DFT results

r²SCAN run on Np2LaBa3O9 (space group Cm, No. 8) finished: n-type DOS effective mass = 17 m_0, N_C (300 K) = 1.7e+21 cm⁻³, energy distance to the next-lowest conduction band with the same spin orientation = 0.00 eV, valence band DOS mass = 19 m_0, effective density of states in the valence band at 300 K = 2.1e+21 cm⁻³, energy separation to the next valence band of the same spin = 0.06 eV
r²SCAN run on ZnHg2Rb3F9 (space group P-3m1, No. 164) finished: n-type DOS effective mass = 0.42 m_0, N_C (300 K) = 6.9e+18 cm⁻³, energy separation between the two lowest conduction bands = 2.62 eV, effective hole mass = 1.0 m_0, valence band DOS mass = 6.8 m_0, effective density of states in the valence band at 300 K = 4.5e+20 cm⁻³
r²SCAN run on Cd2K3Cl2F5 (space group I4/mmm, No. 139) finished: n-type DOS effective mass = 0.51 m_0, N_C (300 K) = 9e+18 cm⁻³, energy separation between the two lowest conduction bands = 1.35 eV, effective hole mass = 3.5 m_0, valence band DOS mass = 10 m_0, effective density of states in the valence band at 300 K = 8.4e+20 cm⁻³
r²SCAN run on Ba3PbS4O16 (space group Pm, No. 6) finished: n-type DOS effective mass = 6.1 m_0, N_C (300 K) = 3.8e+20 cm⁻³, energy separation between the two lowest conduction bands = 0.39 eV, effective hole mass = 19 m_0, valence band DOS mass = 14 m_0, effective density of states in the valence band at 300 K = 1.3e+21 cm⁻³